DFT results

O₂S₂Sc₃ [C2/m, #12] / r2SCAN meta-GGA / unscreened plasma energy of free electrons 2.53 eV / least unscreened plasma energy over polarisations 1.48 eV / lowest plasmon 1.76 eV / width of clear window above plasmon 1.98 eV / sunlight absorbed by an opaque piece 74 % / daylight through a 10 nm film 87 %
Ag₂Ga₈Zn₃ [Cmmm, #65] / r2SCAN meta-GGA / unscreened plasma energy of free electrons 6.86 eV / least unscreened plasma energy over polarisations 6.26 eV / lowest plasmon 12.70 eV / plasmonic quality −ε1/ε2 at 633 nm 1.3 / sunlight absorbed by an opaque piece 18 % / daylight through a 10 nm film 14 %
IrPt₂Te₆ [P3̄1m, #162] / r2SCAN+rVV10 / unscreened plasma energy of free electrons 3.99 eV / least unscreened plasma energy over polarisations 3.15 eV / lowest plasmon 19.27 eV / sunlight absorbed by an opaque piece 44 % / daylight through a 10 nm film 20 % / width of hyperbolic range 0.00 eV
Nb₂TaW [P2/m, #10] / r2SCAN meta-GGA / unscreened plasma energy of free electrons 7.51 eV / least unscreened plasma energy over polarisations 7.08 eV / lowest plasmon 10.35 eV / plasmonic quality −ε1/ε2 at 633 nm 0.06 / sunlight absorbed by an opaque piece 33 % / daylight through a 10 nm film 21 %